{"compound": "α-cristobalite SiO2(101) with a single-silanol density of 4.9 nm⁻²", "system": "reaction O-SiCl3* + H2O + pyridine → O-SiCl2(OH)* + pyridine·HCl (co-reactant's ligand exchange; following O-H* + SiCl4 → O-SiCl3* + HCl; the grafted Si is bonded to one O of the surface), calculated in a cell of 1.63 square nanometers", "method": "r²SCAN+rVV10", "length of the new Si-O bond in the product [Å]": 1.63}